Compound & Symmetry & Theory & Remark & Enthalpy of mixing ΔH_mix from the I-42m end members LaYAl2O6 and LaYSc2O6 [meV per atom] \\
\hline
La2Y2ScAl3O12 & P-4 & MACE-MPA-0+D3(BJ) (machine-learned potential) & doubtful: the cell and its end members may not have kept one structure & 8.827 \\